First-principles data

Crystal, Space group, Theory, Result
Fe2AuAl3, P4/mmm, r2SCAN, elastic tensor component C11 199 GPa; elastic tensor component C12 94.1 GPa; elastic tensor component C13 95.7 GPa; elastic tensor component C33 182 GPa; elastic tensor component C44 87.6 GPa; elastic tensor component C66 103 GPa
Hf2TiS6, #12, r²SCAN+rVV10, elastic tensor component C46 22.6 GPa
NaSn(C2O4)F·H2O, #2, r²SCAN+rVV10, elastic tensor component C24 -0.8 GPa; elastic tensor component C25 -5.0 GPa; elastic tensor component C26 0.4 GPa; elastic tensor component C34 -6.6 GPa; elastic tensor component C35 -5.4 GPa; elastic tensor component C36 1.4 GPa
MgMn2Sb4O12, #1, r²SCAN+U, elastic tensor component C24 -0.3 GPa; elastic tensor component C25 -15.8 GPa; elastic tensor component C26 13.8 GPa; elastic tensor component C34 -3.1 GPa; elastic tensor component C35 -48.8 GPa; elastic tensor component C36 3.9 GPa
Ta2Cr3Co, R-3m, r2SCAN, elastic tensor component C11 327 GPa; elastic tensor component C12 171 GPa; elastic tensor component C13 186 GPa; elastic tensor component C33 411 GPa; elastic tensor component C44 95.7 GPa; elastic tensor component C14 22.5 GPa
Sn2Ta2O7, Fd-3m, r2SCAN, elastic tensor component C11 268 GPa; elastic tensor component C12 115 GPa; elastic tensor component C44 105 GPa
Lu15ScO24, #5, r2SCAN, elastic tensor component C44 85.8 GPa; elastic tensor component C55 64.5 GPa; elastic tensor component C66 81.0 GPa; elastic tensor component C15 0.1 GPa; elastic tensor component C25 -0.1 GPa; elastic tensor component C35 -0.3 GPa
CrIr2Zn, #123, r2SCAN, elastic tensor component C11 428 GPa; elastic tensor component C12 90.8 GPa; elastic tensor component C13 199 GPa; elastic tensor component C33 278 GPa; elastic tensor component C44 145 GPa; elastic tensor component C66 107 GPa
YbCu4Ag, #216, r2SCAN, elastic tensor component C11 164 GPa; elastic tensor component C12 83.2 GPa; elastic tensor component C44 39.8 GPa
TaAgAl2, #123, r2SCAN, elastic tensor component C11 241 GPa; elastic tensor component C12 109 GPa; elastic tensor component C13 99.1 GPa; elastic tensor component C33 225 GPa; elastic tensor component C44 79.1 GPa; elastic tensor component C66 108 GPa
Mg3HfZr2N6, #12, r2SCAN, elastic tensor component C46 41.0 GPa
La2PtCu3Al4, #115, r2SCAN, elastic tensor component C11 159 GPa; elastic tensor component C12 45.9 GPa; elastic tensor component C13 79.2 GPa; elastic tensor component C33 121 GPa; elastic tensor component C44 43.8 GPa; elastic tensor component C66 29.0 GPa
MnNiAu, #63, r2SCAN, elastic tensor component C11 197 GPa; elastic tensor component C12 120 GPa; elastic tensor component C13 120 GPa; elastic tensor component C22 197 GPa; elastic tensor component C23 118 GPa; elastic tensor component C33 213 GPa
Y4Cu3Al, #25, r2SCAN, elastic tensor component C44 29.9 GPa; elastic tensor component C55 3.4 GPa; elastic tensor component C66 42.1 GPa
Ge2AsTe6, #15, r²SCAN+rVV10, elastic tensor component C44 9.6 GPa; elastic tensor component C55 12.8 GPa; elastic tensor component C66 24.4 GPa; elastic tensor component C15 11.7 GPa; elastic tensor component C25 -0.6 GPa; elastic tensor component C35 -2.4 GPa
Ta6Nb5Rh, #71, r2SCAN, elastic tensor component C11 262 GPa; elastic tensor component C12 149 GPa; elastic tensor component C13 180 GPa; elastic tensor component C22 294 GPa; elastic tensor component C23 153 GPa; elastic tensor component C33 275 GPa